Au4AlSn in C2/m was studied in r²SCAN, where its bare conduction-electron plasma energy Ep equals 6.64 eV, its lowest unscreened intraband plasma energy over electric-field directions equals 5.97 eV, its first (lowest) plasmon energy equals 10.36 eV, its plasmonic FOM (−Re ε/Im ε) at 633 nm equals 0.82, its solar-weighted absorptance of an optically thick sample equals 25 % and its daylight transmission at 10 nm thickness equals 21 %.